A (110) slab of Co4Mn (I4/m, tetragonal) (film thickness 3.9 Å) was studied in HSE06 hybrid DFT, where its average DOS within approximately ±0.2 eV of the Fermi level equals 0.236 states/eV per atom, its spin polarization near E_F equals -2.78 % and its maximum spin magnetic moment on a single atom equals 3.892 μ_B.